## hexagonal Ga3Cu2Y (space group #191)
PET-MAD-S 1.6 (machine-learned potential) results
E_form: -0.43 eV atom⁻¹

## trigonal Sn3SSe2Te3 (space group #156)
DFT-LDA results
remark: doubtful: it includes the strain energy of another functional's geometry
E_form: -0.14 eV atom⁻¹

## trigonal Sn2LaGe2 (space group #164)
DFT (PBEsol) results
E_form: -0.34 eV atom⁻¹

## monoclinic Ga2S2Se (space group #9)
DFT (PBEsol) results
E_form: -0.65 eV atom⁻¹

## Ti2Zn3Ga (space group Pmm2)
optB88-vdW results
remark: doubtful: it includes the strain energy of another functional's geometry
E_form: -0.25 eV atom⁻¹

## Nb2AlC MAX phase (space group P63/mmc)
DFT (PBEsol) results
E_form: -0.59 eV atom⁻¹

## MgAl2Se4 (space group Fd-3m)
DFT (PBEsol) results
E_form: -0.96 eV atom⁻¹

## stannite SnCdCu2S4 (space group #121)
DFT (PBEsol) results
E_form: -0.45 eV atom⁻¹

## rhombohedral Bi2BeK4 (space group #166)
r2SCAN meta-GGA results
E_form: -0.40 eV atom⁻¹

## orthorhombic Rh6LuY2Ca3 (space group #65)
r2SCAN meta-GGA results
E_form: -0.66 eV atom⁻¹

## tetragonal Ga2ZnRh3 (space group #123)
DFT-LDA results
remark: doubtful: it includes the strain energy of another functional's geometry
E_form: -0.66 eV atom⁻¹

## In2SSe2 (space group Cc)
optB88-vdW results
remark: doubtful: it includes the strain energy of another functional's geometry
E_form: -0.55 eV atom⁻¹

## tetragonal GaPt2Zn (space group #139)
DFT (PBEsol) results
E_form: -0.58 eV atom⁻¹

## cubic Sc6Y2O (space group #225)
WC results
remark: doubtful: it includes the strain energy of another functional's geometry
E_form: -0.61 eV atom⁻¹

## hexagonal VZr2C (space group #187)
SevenNet-0 (machine-learned potential) results
E_form: -0.32 eV atom⁻¹

## orthorhombic Ga6P3As2Sb (space group #25)
r2SCAN+D3(BJ) results
E_form: -0.41 eV atom⁻¹

## SiSbH (space group R3m)
rev-vdW-DF2 results
E_form: 0.17 eV atom⁻¹

## rhombohedral In2ZnS4
rVV10 results
E_form: -0.69 eV atom⁻¹

## monoclinic ordered Sb2Se0.5Te2.5 (space group #12)
DFT-LDA results
E_form: -0.14 eV atom⁻¹

## PtAgCu2 (space group Cmmm)
r2SCAN meta-GGA results
E_form: -0.08 eV atom⁻¹

## tetragonal SrHfO3 (space group I4/mcm)
SevenNet-l3i5 (machine-learned potential) results
E_form: -3.39 eV atom⁻¹
lab value: SrHfO3 (monoclinic): formation enthalpy -1783.6 kJ/mol (298 K)

## rhombohedral Al9Y2Sr (space group #166)
SevenNet-l3i5 (machine-learned potential) results
E_form: -0.36 eV atom⁻¹

## orthorhombic MgGePAs (space group #24)
DFT-LDA results
E_form: -0.27 eV atom⁻¹

## monoclinic ScPbSnI7 (space group #8)
r2SCAN meta-GGA results
E_form: -1.10 eV atom⁻¹